{"compound": "NaSrCdBi", "space_group": "F-43m", "method": "GGA-PBEsol", "heat of formation [eV atom⁻¹]": -0.48}
{"compound": "Zn2OCl2", "space_group": "P-3m1", "method": "rVV10", "remark": "without LO-TO splitting", "top zone-centre optical mode [cm⁻¹]": 376}
{"compound": "Ca2PdRh", "space_group": "Fm-3m", "method": "PET-OMat-S (machine-learned potential)", "isotropic shear modulus μ (Hill approximation) [GPa]": 19.58, "Young's modulus E in the Hill approximation [GPa]": 53.06, "second-order elastic constant C11 [GPa]": 74.83, "second-order elastic constant C12 [GPa]": 54.04, "second-order elastic constant C44 [GPa]": 29.87, "VRH Poisson's ratio": 0.355}
{"compound": "BaCu2Al", "space_group": "R-3m", "method": "r²SCAN", "wavenumber of the lowest-lying optical phonon at the Brillouin zone centre (negative if imaginary) [cm⁻¹]": 54.88}
{"compound": "Al3BN3P", "space_group": "P3m1", "method": "MN15-L", "calculated smallest direct gap [eV]": 1.925}
{"compound": "Ru4Cu3NiP4", "space_group": "P-43m", "system": "on the lattice of Ru4NiPd3P4", "method": "GGA-PBEsol", "remark": "without LO-TO splitting", "top zone-centre optical mode [cm⁻¹]": 388}
{"compound": "Cs2HfCl6", "space_group": "Fm-3m", "method": "GGA-PBEsol", "remark": "without LO-TO splitting", "top zone-centre optical mode [cm⁻¹]": 323}
{"compound": "ZrCuIn", "space_group": "F-43m", "method": "GGA-PBEsol", "calculated Eg [eV]": 0.00}